With HSE06 hybrid DFT, we obtain for an added S atom (bonded to 4 Al at 2.33 to 2.45 Å; 0.4 Å into the amorphous Al2O3 from the interface) at an O vacancy with added S (charge 0; 0.4 Å into the amorphous Al2O3 from the interface) in a stack of amorphous Al2O3 on amorphous In3GaZn2O8 (remark: one small model of the interface; includes a wider rearrangement of the stack) a ground-state IAO charge of S of -0.42 e. Calculations on a Bi_Ge center in Ge4Se3S (space group #2) (at the 2i position of the ordered alloy, a site surrounded by 1 S and 2 Se atoms at 2.53 Å on average) with DD-RSH-CAM (remark: this method missed its lab check) yield an upper limit of the stable charge-state range of 1 e and a lowest stable charge state of -1 e. With HSE06 on r²SCAN geometries, we obtain for an In atom (bonded to 5 O; 3.41 Å from the defect) at interstitial H (charge -1; as a hydroxyl; nearest metals Zn at 2.5 Å, Zn at 2.6 Å, Zn at 2.7 Å, Zn at 2.7 Å and Zn at 2.8 Å) in amorphous In-Zn oxide (In:Zn = 1:3) (remark: such values missed their lab check, which had only other elements; a learned potential made the glass; it may ionize in a larger cell; metals trap two of the electrons, and in HSE06 such forms are almost never as stable as charge +1; includes a lasting rearrangement of the glass) a nuclear quadrupole interaction constant C_Q(¹¹⁵In) of 249 MHz. With r²SCAN+rVV10, we obtain for polar orthorhombic (Pca21) Hf0.5Zr0.5O2 with Ba on 6.25% of the cation sites and compensating vacancies on 3.12% of the O sites (clamped to the polar phase's (001) plane at 0% biaxial strain, in its own lowest orientation, one quasi-random Hf15Zr15Ba2O62 cell) an effective number of nearest neighbors of O of 3.2 and an average bond distance of O to its bonded neighbors of 2.133 Å. Calculations on a Pb_Y center in YAG (yttrium aluminum garnet) with r²SCAN with HSE06 band edges (remark: this method missed its lab check) yield an upper limit of the stable charge-state range of 1 e and a lowest stable charge state of -1 e. Calculations on w-GaN:Cr with Cr at 4.17% of cation sites (0 GPa, one Ga46Cr2N48 quasirandom supercell, lowest of the unconstrained ferroelectric switching paths found, 48 formula units) with r2SCAN meta-GGA (remark: not checked against measurements) yield a polarisation switching barrier of 106.2 meV per formula unit. With r²SCAN+rVV10, we obtain for polar orthorhombic (Pca21) HfO2 with Sc on 12.5% of the cation sites and W on 6.25% of the cation sites (stress-free, one quasi-random Hf26Sc4W2O64 cell) a mass per unit volume of 9.786 g cm⁻³ and an ω_eff of the polar phonons of 306 cm-1. Calculations on the reaction CH3NH2* → CH3NH* + H* on Al/Cu-terminated η2-CuAl(001) (axes b < c < a) with rev-vdW-DF2 (remark: this method missed its lab check) yield an intrinsic activation energy of the surface step, from the adsorbed reactant of 0.99 eV and an apparent activation barrier, referenced to the gas-phase reactant of -0.36 eV.